Simulation summary

With PBEsol, we obtain for RhCu₅ (P2/m) a ⟨d_NN⟩ (Rh site, 12-fold coordination) of 2.571 angstrom. Calculations on Rh₃Ni₃Cu (Cm) with r2SCAN yield a ⟨d_NN⟩ (Rh site, 12-fold coordination) of 2.598 angstrom.